r2SCAN+rVV10 predicts that the reaction SiHCl3(g) → SiCl3* + H* (dissociative adsorption) at the two atoms of the upper terrace's last dimer (bare Si and bare Si) on clean Si(001)-2x1, rebonded SB-stepped (A = 4.73 nm² per surface cell) (remark: the steps were kept buckled, though a level form with spins is lower in some methods) has a d(Si–Si) at the TS (bond formed) of 3.05 Å, a R(H-Si) in the transition-state geometry, new bond of 1.71 Å, a transition-state interatomic distance of the Si–H bond broken in the reaction of 1.58 Å and a lower bound on the imaginary mode frequency at the first-order saddle point of 125 cm^-1.

r2SCAN+rVV10 gives a 2-atom Co cluster on TiN(111), with a full layer of F in the places of the next N (unreacted with the surface) (remark: this method missed its lab check; rests on an intact structure that is metastable against reacting with the surface; an idealized termination) an energy of the heaped or upright form less the flat-lying form of -0.17 eV.

optB88-vdW//rev-vdW-DF2 gives the reaction SiCl3N(CH3)2* → N(CH3)2* + SiCl3* on Si/Ti-terminated C54-TiSi2(131) (axes a < b < c) (remark: the same calculation in rev-vdW-DF2 missed its lab check; only an estimate, as no saddle converged; further bonds break past the saddle) a barrier height from the adsorbed reactant to the transition state of 0.93 eV and a transition-state energy referenced to the vapour-phase reactant of -0.38 eV.

rev-vdW-DF2//r2SCAN+rVV10 predicts that N2 adsorbed at the bare (0001) face of α-Al2O3 (molecularly adsorbed at 0.73 per nm²) has an adsorption energy E_ads (negative = exothermic) of -0.42 eV.

LAK on r2SCAN geometries gives a Zn atom (bonded to 4 O; 3.94 Å from the defect) at interstitial H (charge +1; as a hydroxyl; nearest metals Zn at 2.5 Å, Zn at 2.6 Å, Zn at 2.6 Å, Zn at 2.7 Å and Zn at 2.7 Å) in amorphous indium-zinc oxide (1:1 In:Zn) (remark: such values missed their lab check; a learned potential made the glass; the structure isn't a minimum in HSE06; includes a lasting rearrangement of the glass) a ⁶⁷Zn NMR quadrupolar coupling parameter C_Q of 14.3 MHz.

DFT-r2SCAN gives a freestanding 1.09 nm thick membrane with (112) surface orientation, made of niobium phosphide (I41md, no. 109) (asymmetric slab of 10 atomic layers, Nb-terminated top surface) (remark: magnetic here, unlike the bulk, perhaps spuriously; functionals differ widely on its moments) a maximum atomic magnetic moment of 0.64 μ_B, a min. on-site moment μ_min (negative if antiparallel to μ_max) of -0.02 μ_B and a net magnetic moment per 20-atom cell (sum of atomic moments) of 1.28 μ_B.

PBEsol on r2SCAN geometries predicts that the recoil ejection of GeH from the surface of H-covered Ge(110) with one H adsorbed on each first-layer Ge atom (whole GeH group kicked along the outward surface normal, 3 Ge–Ge bonds to the surface, group's Ge atom 1.26 Å below the topmost atom, 1.36 nm² cell, 0 K) (remark: the same calculation in r2SCAN missed its lab check on differences between elements' cohesive energies) has an energy required to fully detach neutral GeH without re-optimisation of either fragment of 6.11 eV.

B2GP-PLYP-D3(BJ)//ωB97X-D3(BJ) gives gaseous GaMe3(AsH3) (name: (arsine)trimethylgallium) (remark: not checked against measurements) a vertical ionization energy of 9.00 eV and an adiabatic ionization energy of 7.97 eV.

DFT-HSE06 predicts that C on O's site next to F on O's site in monoclinic HfO2 (P21/c) (charge 0, spin 1/2, on the O site with 4 Hf at a mean 2.20 Å and the O site with 3 Hf at a mean 2.08 Å, about C1 symmetry, nucleus: O with 3 Hf at 2.04 to 2.16 Å, 2.99 Å from the atom with the most spin) (remark: this charge is never the stable one) has an isotropic ¹⁷O hyperfine constant A_iso of -5.51 MHz, an electron–nuclear dipolar coupling constant T for ¹⁷O (A∥ = A_iso + 2T) of -3.52 MHz, a nuclear quadrupole coupling constant of ¹⁷O of -0.72 MHz, an EFG asymmetry parameter η of 0.59, a net unpaired spin inside the atomic Voronoi polyhedron of 0.024 electrons and a s-orbital spin population in the atom's PAW sphere of 0.001 electrons.

DFT-r2SCAN gives silicon on the gallium site with added hydrogen near the interface of a-HfO2 on a-InGa3Zn2O8 (z = 3.0 Å into amorphous InGa3Zn2O8, with z = 0 at interface 1) (remark: one site in one model; not checked against measurements) an E_bind (> 0 if bound) relative to interstitial H 4.9 Å into amorphous InGa3Zn2O8, E_F at VBM (a-InGa3Zn2O8) of 0.04 eV, an E_b(H) referenced to H interstitial 4.9 Å inside a-InGa3Zn2O8, bound > 0, E_F = midgap of a-InGa3Zn2O8 of 0.04 eV and an E_b (positive if bound) vs. interstitial H 4.9 Å into amorphous InGa3Zn2O8, E_F at the conduction band minimum of amorphous InGa3Zn2O8 of 0.04 eV.

DFT-r2SCAN gives the intrinsic I_2 fault on the (0001) plane in titanium (P63/mmc, no. 194) (short supercell) (remark: rough) a normal displacement across the fault (positive for expansion) of 0.09 Å.

r2SCAN + spin-orbit coupling gives Nb2AlC MAX phase (remark: not checked against measurements) an e-ph coupling constant of 0.354, a transport electron-phonon coupling constant λ_tr along a of 0.374, a λ_tr along the c axis of 0.347 and a logarithmic average phonon frequency ω_log of 26.6 meV.